First-principles data

(H3O)2UF6 (C2/m) | r2SCAN+rVV10 shifted to the HSE06 gap | direct-transition absorption onset at α = 1 × 10⁴ cm⁻¹: 6.28 eV | theoretical absorption onset relative to the band gap: 2.58 eV | direct-transition absorption onset at α = 10 × 10⁴ cm⁻¹: 7.09 eV | coefficient of direct absorption for 589 nm light: 0.00 per μm | η_max of an ideal 0.5 μm thick solar cell (direct transitions only): 0.0 %
orthorhombic NbCuLi₂S₄ (Pmn2₁) | r2SCAN | mh* along c: 4.3 m0 | hole eff. mass (a direction): 4.4 m0 | hole effective mass along the b axis: 15 m0
tetragonal RhTcLaSi₂ (I4̄m2) | r2SCAN | enthalpy of formation: -0.9 eV atom⁻¹
rhodochrosite (MnCO₃) (R3̄c) | r2SCAN+U shifted to the HSE06 gap | ordinary refractive index at 589 nm: 1.84 | refractive index at 589 nm for light polarized along c: 1.63; vs expt.: refractive index 1.816 (rhodochrosite, at 589 nm, in the basal plane, natural mineral), refractive index 1.596 (rhodochrosite, single crystal, at 589 nm, along c)
orthorhombic AsPO₄ (Pnma) | HSE06 | theoretical Eg^dir: 6.50 eV | theoretical band gap with SOC: 6.49 eV
LuIrSi (Pnma) | r2SCAN | enthalpy of formation: -1.2 eV atom⁻¹
Sm3TbO6 (R-3) | r2SCAN shifted to the HSE06 gap | RI (long-wavelength limit): 1.92 | optical permittivity ε_opt: 3.70 | n at 589 nm: 1.96 | optical birefringence (λ → ∞): 0.003 | 589 nm birefringence: 0.004 | νd: 41
tetragonal ZnPd₄Ba₂Ge₃ (P4̄m2) | r2SCAN | Ba 5d contribution to N(EF) in states per eV per Ba atom: 0.60 | Pd 4d contribution to N(EF) in states per eV per Pd atom: 0.30 | Zn 3d contribution to N(EF) in states per eV per Zn atom: 0.009 | Ge 4s contribution to N(EF) in states per eV per Ge atom: 0.044 | Ge 4p contribution to N(EF) in states per eV per Ge atom: 0.83
tetragonal Pt₉TiMg₂ (P4/mmm) | r2SCAN | single-crystal elastic constant C11: 319 GPa | single-crystal elastic constant C12: 174 GPa | single-crystal elastic constant C13: 174 GPa | single-crystal elastic constant C33: 315 GPa | single-crystal elastic constant C44: 121 GPa | single-crystal elastic constant C66: 125 GPa
rhombohedral Y₈CP₃Se₄ (R3̄m) | r2SCAN | wavelength of the dip in reflectivity: 720 nm | dip reflectance: 13 %
monoclinic AlZn₅Pd₄ (C2/m) | r2SCAN | volume per atom: 14 Å^3/atom
orthorhombic Zn₃Nd₂Ge₆ (Cmcm) | r2SCAN | Nd 5d contribution to N(EF) in states per eV per Nd atom: 0.35 | Zn 3d contribution to N(EF) in states per eV per Zn atom: 0.009 | Ge 4s contribution to N(EF) in states per eV per Ge atom: 0.027 | Ge 4p contribution to N(EF) in states per eV per Ge atom: 0.18
trigonal AgCu₂YP₂ (P3̄m1) | r2SCAN | volume per atom: 16 Å^3/atom
monoclinic CrCaSiO₅ (C2/c) | r2SCAN+U | bulk modulus: 144 GPa
monoclinic Al₃Mo₄V₂C₃ (C2/c) | r2SCAN | electron occupation of the 2p subshell per carbon atom: 3.1 | C 2p-band center vs. EF (occupied states): -5.39 eV
La4PTe2S (P2/m) | r2SCAN+rVV10 | modulus of elasticity in shear: 38.2 GPa | elastic modulus (E): 96.9 GPa | Poisson coefficient: 0.27 | crystal density: 6.06 g/cm3 | bulk modulus of elasticity: 69.4 GPa | AU: 1.7